First-principles data

Q: What does rev-vdW-DF2 give for the band of the twist of CH2 bonded to C and N (2 modes per cell) at the reacting site after the step O-H* + SiMe3(NEt2) → O-SiMe2(NEt2)* + CH4 on α-cristobalite SiO2(101) with a single-silanol density of 4.9 nm⁻² (1.6 nm² cell) (remark: not checked against measurements; the product may have lower forms)?
A: The infrared intensity I⊥ (per cell, field perpendicular to the surface plane) is 14 km/mol.